First-principles data

With r²SCAN, we obtain for ordered Mo₀.₂₅W₀.₇₅N₂ (P6̄m2) an average ε_∞ of 13.60 and a directionally averaged long-wavelength refractive index of 3.688.

Calculations on Cs₂Sr₂PAs (P4mm) with r²SCAN yield an average ε_∞ of 5.360 and a directionally averaged long-wavelength refractive index of 2.315.

With r²SCAN, we obtain for Ca₃PI₃ (Pmm2) an average ε_∞ of 3.908 and a directionally averaged long-wavelength refractive index of 1.977.

With r²SCAN+D3(BJ)-ATM, we obtain for MgSc₂GeO₆ (R3) an average ε_∞ of 3.983, a directionally averaged long-wavelength refractive index of 1.996 and a Δn (n_e − n_o) of -0.051.